Computed values

Formula, Symmetry, Case, Theory, Remark, Result, experiment
free-standing h-BN monolayer with an Mg adatom, -, -, dielectric-dependent range-separated hybrid r2SCAN, such values missed their lab check, transition level above valence band (+1/0) 2.53 eV; transition level relative to the vacuum level (+1/0) -5.31 eV, -
monoclinic HfO2, P21/c, "As on O's site, on the 4e site with 3 Hf + 1 O neighbours at a mean 2.19 Å", HSE, an unsure finite-size correction; the host's gap may be too narrow; not checked against measurements, transition level above valence band (+5/+3) 1.95 eV; transition level below conduction band (+5/+3) 3.73 eV, -
ferroelectric LiNbO3, R3c, H on O's site, r2SCAN with HSE06 band edges, the host's gap is unsure; this method missed its lab check, transition level above valence band (+3/+1) 3.04 eV; transition level below conduction band (+3/+1) 2.00 eV, -
an adatom of F on free-standing monolayer 1T-PtSe2, -, -, dielectric-dependent range-separated hybrid r2SCAN, such values missed their lab check, transition level above valence band (+1/0) 0.82 eV; transition level below conduction band (+1/0) 1.65 eV; transition level relative to the vacuum level (+1/0) -5.62 eV; transition level above valence band (0/-1) 1.51 eV; transition level below conduction band (0/-1) 0.96 eV; transition level relative to the vacuum level (0/-1) -4.93 eV, -
indium gallium zinc oxide, R3m, Nb substitutional on Ga, r2SCAN with HSE06 band edges + a polaron self-interaction correction, less sure for a partly filled d or f shell; the host's gap may be too narrow, transition level above valence band (+2/+1) 2.81 eV; transition level below conduction band (+2/+1) 0.22 eV, -
aluminum nitride, -, Nb substitutional on Al, DD-RSH-CAM, less sure for a partly filled d or f shell; a charge may not be stable, transition level above valence band (-1/-2) 6.21 eV; transition level below conduction band (-1/-2) 0.18 eV, -
Cd substituting for Sn in free-standing monolayer 1T-SnS₂, -, -, rev-vdW-DF2, one charge is never the lowest in HSE06 (negative U); such values missed their lab check, transition level above valence band (0/-1) 1.01 eV; transition level below conduction band (0/-1) 0.47 eV; transition level relative to the vacuum level (0/-1) -5.93 eV; transition level above valence band (-1/-2) 1.58 eV; transition level below conduction band (-1/-2) -0.10 eV; transition level relative to the vacuum level (-1/-2) -5.36 eV, -
zinc-blende boron phosphide, F-43m, Fe substitutional on B, HSE, less sure for a partly filled d or f shell; this method missed its lab check, transition level above valence band (+1/0) 0.57 eV; transition level below conduction band (+1/0) 1.39 eV; transition level above valence band (0/-1) 1.51 eV; transition level below conduction band (0/-1) 0.46 eV, -
beta-silicon nitride, P6₃/m, "N self-interstitial, total magnetization (μB): 1 for q = 0, 0 for q = -1, metastable minimum for q = 0", r²SCAN, this method missed its lab check, transition level above valence band (0/-1) 1.20 eV; transition level below conduction band (0/-1) 3.79 eV, -
3C-silicon carbide, -, Ga substitutional on C, DD-RSH-CAM, this method missed its lab check, transition level above valence band (+2/+1) 0.96 eV; transition level below conduction band (+2/+1) 1.49 eV; transition level above valence band (+1/0) 1.37 eV; transition level below conduction band (+1/0) 1.07 eV; transition level above valence band (0/-1) 1.84 eV; transition level below conduction band (0/-1) 0.61 eV, "SiC (3C, F-43m): defect level above the valence band = 0.344 eV (for Ga, 300 K, acceptor), defect level above the valence band = 343 meV (for Ga, 4 K, acceptor, photoluminescence)"
gallium(III) arsenide, -, interstitial Pt, DD-RSH-CAM, "a lower state may be missing; spin-orbit coupling matters here, and is left out; less sure for a partly filled d or f shell; this method missed its lab check", transition level above valence band (+1/0) 0.16 eV; transition level below conduction band (+1/0) 1.41 eV, -
Al₇InN₈, Cm, "B substitutional on Al, alloy with ordered site occupancy, 4b crystallographic site with 4 adjacent nitrogen atoms, 1.89 Å away on average", DD-RSH-CAM, a charge may not be stable, transition level above valence band (+4/+3) 0.14 eV; transition level below conduction band (+4/+3) 5.08 eV, -
O interstitial in amorphous Ga-Zn-O (Ga:Zn = 1:1), -, "at a site where it rests at charge 0 as a peroxide ion, with O bonded to Zn at 2.02 Å, Ga at 2.04 Å, Zn at 2.25 Å, and O bonded to Zn at 1.99 Å, Zn at 2.02 Å", HSE, "a learned potential made the glass; not checked against measurements, and a related check on crystals missed; one site in one model", transition level above valence band (0/-2) 1.69 eV, -
free-standing InSe monolayer with an Cu adatom, -, -, dielectric-dependent range-separated hybrid r2SCAN, the same atoms are lower as another defect; such values missed their lab check, transition level above valence band (+1/0) 2.23 eV; transition level below conduction band (+1/0) 0.95 eV; transition level relative to the vacuum level (+1/0) -4.72 eV; transition level above valence band (0/-1) 2.46 eV; transition level below conduction band (0/-1) 0.72 eV; transition level relative to the vacuum level (0/-1) -4.49 eV, -
alpha-arsenic selenide, -, "Zn substitutional on As, site 4e (3 × Se, mean bond length 2.42 Å)", r2SCAN+rVV10 with HSE06 band edges, a charge may not be stable; this method missed its lab check, transition level above valence band (+3/+1) 0.19 eV; transition level below conduction band (+3/+1) 1.81 eV; transition level above valence band (+1/-1) 0.45 eV; transition level below conduction band (+1/-1) 1.55 eV, -
fluorite calcium fluoride, -, Hf substitutional on Ca, G0W0 from r2SCAN + r2SCAN relaxation energies, "spin-orbit coupling matters here, and is left out; less sure for a partly filled d or f shell; the host's gap may be too narrow; not converged with the cell's size; not checked against measurements", transition level above valence band (+2/+1) 8.32 eV, -
HfZrO4, P21, "As on O's site, an ordered alloy, on the 2a site with 2 Zr + 1 Hf + 1 O neighbours at a mean 2.21 Å", G0W0 from r2SCAN + r2SCAN relaxation energies, an unsure finite-size correction; the host's gap may be too narrow; not converged with the cell's size; not checked against measurements, transition level above valence band (+7/+5) 1.81 eV; transition level above valence band (+5/+3) 2.26 eV, -
rutile magnesium fluoride, -, interstitial Cu, G0W0 from r2SCAN + r2SCAN relaxation energies, a lower state may be missing; less sure for a partly filled d or f shell; an unsure finite-size correction; the host's gap may be too narrow; not converged with the cell's size; not checked against measurements, transition level above valence band (+2/+1) 6.14 eV, -
"H_ad–Mn_W complex, free-standing 2H-phase WSe₂ single layer", -, -, rev-vdW-DF2, the same atoms are lower as another defect; its spin or shape changed in this method; such values missed their lab check, transition level above valence band (+1/0) 0.31 eV; transition level below conduction band (+1/0) 1.29 eV; transition level relative to the vacuum level (+1/0) -5.01 eV, -
yttrium aluminum garnet (Y₃Al₅O₁₂), -, "W substitutional on Al, 16a site, CN = 6 (O), d_avg = 1.92 Å", r2SCAN with HSE06 band edges, "spin-orbit coupling matters here, and is left out; less sure for a partly filled d or f shell; the host's gap may be too narrow", transition level above valence band (+2/+1) 3.43 eV; transition level below conduction band (+2/+1) 2.82 eV; transition level above valence band (+1/0) 4.35 eV; transition level below conduction band (+1/0) 1.91 eV, -
beta-gallium(III) oxide, C2/m, "Fe substitutional on Ga, on Ga bonded to 6 O at 2.00 Å on average, magnetization 5 μB per cell at charge 0 and 4 μB per cell at charge -1", HSE, this level is far from its measurements, transition level above valence band (0/-1) 3.76 eV; transition level below conduction band (0/-1) 0.45 eV, "Ga2O3 (β, C2/m): defect level below the conduction band = 0.8 eV (for Fe, deep acceptor, mainly on octahedral Ga(II) site), defect level below the conduction band = 0.8 eV (single crystal, for Fe, acceptor, Fe on Ga site, E2 electron trap, approximate)"
Co_S in free-standing monolayer 2H-WS₂, -, -, HSE, such values missed their lab check, transition level above valence band (+1/0) 0.74 eV; transition level below conduction band (+1/0) 1.62 eV; transition level relative to the vacuum level (+1/0) -5.37 eV; transition level above valence band (0/-1) 2.08 eV; transition level below conduction band (0/-1) 0.28 eV; transition level relative to the vacuum level (0/-1) -4.03 eV, -
silicon, -, "Sc on a lattice site, total magnetization (μB): 0 for q = +1, 1 for q = 0, metastable minimum for q = 0", HSE, it has rearranged away from the named sites, transition level above valence band (+1/0) 0.41 eV; transition level below conduction band (+1/0) 0.73 eV, -
Te on P's site in free-standing monolayer phosphorene, -, -, HSE, a charge is only barely stable; such values missed their lab check, transition level above valence band (0/-1) 1.58 eV; transition level below conduction band (0/-1) 0.01 eV; transition level relative to the vacuum level (0/-1) -3.88 eV, -